Simulation summary

At the r2SCAN+rVV10 level, Ge2SSe (Pm) shows an atomic volume of 22 Å3/atom. According to GGA-PBE, B2 MnNi (Pm-3m) has a magnetization M of 2.2 μB/atom. At the r²SCAN level, CsTaS3 (P63mc) (+2% biaxial strain in the (0001) plane) shows a strain energy of 2.334 meV/atom and a mean biaxial stress (tension positive) of 0.706 GPa. At the HSE level, rhombohedral FeY2NaO6 (R-3) (-1.5% uniaxial strain along [0001]) shows a maximum atom-resolved spin moment of 2.678 Bohr magnetons. According to GGA-PBEsol, tetragonal CoMnMoSc (P4mm) has a magnetization M of 0.3 μB/atom. At the PET-OMAD-S (machine-learned potential) level, TlSe-type InTlS2 (I4/mcm) (+4.5% shear strain between [001] and [100]) shows a strain energy of 1.521 meV/atom and a shearing stress (τ) of 0.416 GPa. According to SevenNet-0 (machine-learned potential), tetragonal NbTiSr2O6 (P4/mmm) has a second-order elastic constant C44 of 67.21 GPa. At the GGA-PBE level, orthorhombic Sn2Si2CGe3 (Amm2) shows a formation energy per atom of 0.3 eV/atom. At the SevenNet-0 (machine-learned potential) level, tetragonal In4GaAs2Bi3 (I-4m2) shows a second-order elastic constant C44 of 16.01 GPa. According to LDA, zincblende SiGe has a VRH shear modulus G of 59.50 GPa, a VRH Young's modulus of 144.6 GPa, a second-order elastic constant C11 of 143.8 GPa, a second-order elastic constant C12 of 55.12 GPa and a second-order elastic constant C44 of 72.47 GPa. At the GGA-PBE level, tetragonal Al2PAs (P-4m2) (+1.8% shear strain between [100] and [001]) shows a mean nearest-neighbour distance of 2.412 Å, a shortest P–neighbor distance in the first coordination shell of 2.395 Å and a longest center-to-vertex distance in the P coordination polyhedron of 2.412 Å. According to GGA-PBEsol, cubic Ag7Li (Fm-3m) has a formation energy per atom of -0.1 eV/atom.